First-principles data

Formula & Space group & Case & Method & Remark & Pair interaction energy (negative = attractive) [eV] \\
\hline
Mg5NiRh5P & C2/m & middle dopant pair & mBEEF & doubtful: it includes the strain energy of another functional's geometry & 0.005 \\
In4Ga2B2As7N & Cm & middle dopant pair & HSE06 & doubtful: it includes the strain energy of another functional's geometry & -1.511 \\
W9Tl2Si16 & C2 & middle pair & PBEsol & doubtful & -0.420 \\
AuSi7C8 & Cm & short dopant–dopant distance & LDA & doubtful: it includes the strain energy of another functional's geometry & -1.621 \\
Ge6Si9Sb & P1 & short dopant–dopant distance & r²SCAN & doubtful: the reference from which the result counts may be unsound & 0.342 \\
Ti3Sn6S6P2Se10 & Cm & large pair separation & PET-MAD-S 1.6 (machine-learned potential) & doubtful: it includes the strain energy of another functional's geometry & -0.444 \\
Hf15Te10Br2 & Cm & large pair separation & r²SCAN & doubtful & -0.021 \\
Cu4Hg2Sn2Te7I & P1 & close pair & r²SCAN+SOC & doubtful: it includes the strain energy of another functional's geometry & -0.175 \\
Hg2B23P10As10Sb5 & C2 & large pair separation & r²SCAN+D3(BJ) & doubtful: the reference from which the result counts may be unsound & -0.733 \\
Ca6Mg3Cu10Au2Ga9 & C222 & short dopant–dopant distance & HSE06 & doubtful: it includes the strain energy of another functional's geometry & 0.014 \\
In3Ga6As8Te & Cm & close pair & CHGNet 0.3.0+D3(BJ) (machine-learned potential) & - & 0.060 \\
Y4Zn2Ge2AsN7 & Pm & far pair & LDA & doubtful: it includes the strain energy of another functional's geometry & 1.197 \\